anhydrite (CaSO4) (Cmcm): theory against experiment

Longitudinal speed of sound
- calculated, r2SCAN: 6.19 km/s
- calculated, PBEsol: 6.027 km/s
- measured: 6.01 km/s (anhydrite, isotropic polycrystalline average)
- measured: 6.096 km/s (anhydrite)
- measured: 5.64 km/s (anhydrite, isotropic polycrystalline average)